Calculated properties

## PtAuBi2 (R-3m)
PBEsol results
formation energy from the elements: -0.07 eV/atom

## Ti5Ni4P4 (P-1), platinum on the nickel site (Pt_Ni), 1 out of 8
r2SCAN+rVV10 results
D(E) averaged from about 0.4 eV below to about 0.4 eV above E_F: 0.630 states/eV per atom

## OsTlOCl4, phosphorus on the oxygen site (P_O) in a sheet, 1 out of 4
LDA results
D(E) averaged from about 0.4 eV below to about 0.4 eV above E_F: 0.504 states/eV per atom

## L12 AgCu3 (Pm-3m), (111) surface, 6.4 Å film
HSE06 results
remark: doubtful: the k-mesh, or the interpolation on it, may be too coarse
D(E) averaged from about 0.2 eV below to about 0.2 eV above E_F: 0.373 states/eV per atom

## hexagonal close-packed ruthenium
N12 results
D(E) averaged from about 0.4 eV below to about 0.4 eV above E_F: 0.835 states/eV per atom

## Pt3Ag3Te8 (R-3m), neutral platinum self-interstitial (Pt_i), 28-atom host supercell
HSE06 results
D(E) averaged from about 0.4 eV below to about 0.4 eV above E_F: 0.362 states/eV per atom

## EuBi2O4Br (P4/mmm), yttrium on the europium site (Y_Eu), 1 out of 4
r2SCAN results
substitution energy: -1.71 eV

## Sr2LaTaO6 (P2_1/c), neutral strontium vacancy defect (Vac_Sr), 40-atom cell, chemical potentials of the pure elements
PBEsol results
remark: doubtful: two programs disagree under PBEsol
E_form: 7.97 eV